Calculated properties

cobalt disilicide (No. 225), Ti diffusing by the vacancy mechanism, on Co's site, paired with a vacancy of Co, rich limits set by the pure elements or spontaneous vacancies, ignoring other compounds
functional: optB86b-vdW on r²SCAN geometries
remark: the same calculation in r2SCAN missed its lab check; an upper bound; diffusion in real samples may be far faster
Q with thermal equilibrium vacancies (Co-rich limit): 3.25 eV
Q with thermal equilibrium vacancies (Si-rich limit): 1.91 eV

tantalum carbide (No. 225), Ni diffusing by the vacancy mechanism, on C's site, paired with a vacancy of C, rich limits set by the pure elements or spontaneous vacancies, ignoring other compounds
functional: r2SCAN
remark: this method missed its lab check; diffusion in real samples may be far faster
Q with thermal equilibrium vacancies (Ta-rich limit): 2.66 eV
Q with thermal equilibrium vacancies (C-rich limit): 3.29 eV

V2N (P-31m), Al migration by the vacancy mechanism, on V's site, paired with a vacancy of V, rich limits set by the pure elements or spontaneous vacancies, ignoring other compounds
functional: optB86b-vdW on r²SCAN geometries
remark: the same calculation in r2SCAN missed its lab check; diffusion in real samples may be far faster
Q with thermal equilibrium vacancies (V-rich limit): 5.32 eV
Q with thermal equilibrium vacancies (N-rich limit): 3.68 eV

Ti₂CN (No. 141), diffusion of the Si_Ti-V_Ti complex, an ordered alloy
functional: PBEsol on r²SCAN geometries
remark: the same calculation in r2SCAN missed its lab check; diffusion in real samples may be far faster
activation energy of diffusion with equilibrium vacancies, referenced to bulk Ti: 9.92 eV

zirconium carbide (No. 225), Ru diffusing by the vacancy mechanism, on Zr's site, paired with a vacancy of Zr, rich limits set by the pure elements or spontaneous vacancies, ignoring other compounds
functional: RPBE on r²SCAN geometries
remark: the same calculation in r2SCAN missed its lab check; a lower resting form isn't counted; a lower path may be missing; diffusion in real samples may be far faster
Q with thermal equilibrium vacancies (Zr-rich limit): 8.94 eV
Q with thermal equilibrium vacancies (C-rich limit): 8.07 eV

RuTi (Pm-3m), Mo migration by the vacancy mechanism, on Ru's site, paired with a vacancy of Ru, rich limits set by the pure elements or spontaneous vacancies, ignoring other compounds
functional: PBEsol on r²SCAN geometries
remark: the same calculation in r2SCAN missed its lab check; an upper bound; diffusion in real samples may be far faster
Q with thermal equilibrium vacancies (Ru-rich limit): 6.99 eV
Q with thermal equilibrium vacancies (Ti-rich limit): 5.48 eV

niobium (No. 229), Ti diffusing by the vacancy mechanism, on Nb's site, paired with a vacancy of Nb
functional: RPBE on r²SCAN geometries
remark: the same calculation in r2SCAN missed its lab check on differences between solutes
Ea for diffusion, equilibrium cv: 3.04 eV
activation energy for diffusion with a frozen-in vacancy concentration: 0.43 eV

WC (P-6m2), Mn migration by the vacancy mechanism, on W's site, paired with a vacancy of W, rich limits set by the pure elements or spontaneous vacancies, ignoring other compounds
functional: r2SCAN
remark: this method missed its lab check; diffusion in real samples may be far faster
Q with thermal equilibrium vacancies (W-rich limit): 9.94 eV
Q with thermal equilibrium vacancies (C-rich limit): 9.48 eV

titanium trialuminide (No. 139), Ta diffusing by the vacancy mechanism, on Al's site, paired with a vacancy of Al, rich limits set by the pure elements or spontaneous vacancies, ignoring other compounds
functional: r2SCAN
remark: this method missed its lab check; a lower, disordered structure isn't counted; an upper bound; diffusion in real samples may be far faster
Q with thermal equilibrium vacancies (Ti-rich limit): 3.17 eV
Q with thermal equilibrium vacancies (Al-rich limit): 3.75 eV

ruthenium (No. 194), Li diffusing by the vacancy mechanism, on Ru's site, paired with a vacancy of Ru
functional: r2SCAN
remark: this method missed its lab check on differences between solutes
Ea for diffusion, equilibrium cv: 4.56 eV
activation energy for diffusion with a frozen-in vacancy concentration: 1.74 eV

zirconium nitride (No. 225), Pt diffusing by the vacancy mechanism, on N's site, paired with a vacancy of N, rich limits set by the pure elements or spontaneous vacancies, ignoring other compounds
functional: RPBE on r²SCAN geometries
remark: the same calculation in r2SCAN missed its lab check; diffusion in real samples may be far faster
Q with thermal equilibrium vacancies (Zr-rich limit): 3.12 eV
Q with thermal equilibrium vacancies (N-rich limit): 5.09 eV

Ir (Fm-3m), Li migration by the vacancy mechanism, on Ir's site, paired with a vacancy of Ir
functional: r2SCAN
remark: this method missed its lab check on differences between solutes
Ea for diffusion, equilibrium cv: 4.12 eV
activation energy for diffusion with a frozen-in vacancy concentration: 2.46 eV

TaSi2 (P6222), Au migration by the vacancy mechanism, on Ta's site, paired with a vacancy of Ta, rich limits set by the pure elements or spontaneous vacancies, ignoring other compounds
functional: optB86b-vdW on r²SCAN geometries
remark: the same calculation in r2SCAN missed its lab check; an upper bound; diffusion in real samples may be far faster
Q with thermal equilibrium vacancies (Ta-rich limit): 7.99 eV
Q with thermal equilibrium vacancies (Si-rich limit): 6.63 eV

nickel monoaluminide (No. 221), Zn diffusing by the vacancy mechanism, on Al's site, paired with a vacancy of Al, rich limits set by the pure elements or spontaneous vacancies, ignoring other compounds
functional: PBEsol on r²SCAN geometries
remark: the same calculation in r2SCAN missed its lab check; an upper bound; diffusion in real samples may be far faster
Q with thermal equilibrium vacancies (Ni-rich limit): 2.87 eV
Q with thermal equilibrium vacancies (Al-rich limit): 3.99 eV

Ti2AlC (P63/mmc), Mo migration by the vacancy mechanism, on Al's site, paired with a vacancy of Al
functional: PBEsol on r²SCAN geometries
remark: the same calculation in r2SCAN missed its lab check; an upper bound; diffusion in real samples may be far faster
activation energy of diffusion with equilibrium vacancies, referenced to bulk Al: 3.76 eV

dimolybdenum carbide (No. 60), Ru diffusing by the vacancy mechanism, on Mo's site, paired with a vacancy of Mo, axes a < c < b, rich limits set by the pure elements or spontaneous vacancies, ignoring other compounds
functional: r2SCAN
remark: this method missed its lab check; a lower path may be missing; diffusion in real samples may be far faster
Q with thermal equilibrium vacancies (Mo-rich limit): 4.84 eV
Q with thermal equilibrium vacancies (C-rich limit): 4.59 eV